Within PBE0@PBE, cubic BAs(110) (film 10.1 angstroms in thickness) is found to have an E_vac − E_VBM of 5.85 eV.
InGaAlAs3(11-20) (space group P3m1, no. 156) (film 4.2 angstroms in thickness) was studied in HSE06, where its E_vac − E_VBM equals 5.77 eV.
Within PBE+D3(BJ), the (11-20) surface of CdBeSeTe (space group P3m1) (8.3 Å film) is found to have an E_vac − E_VBM of 5.67 eV.
A 2D slab of Ge3Sb6SeS2Te9 was studied in HSE06 (remark: doubtful), where its E_vac − E_VBM equals 5.11 eV.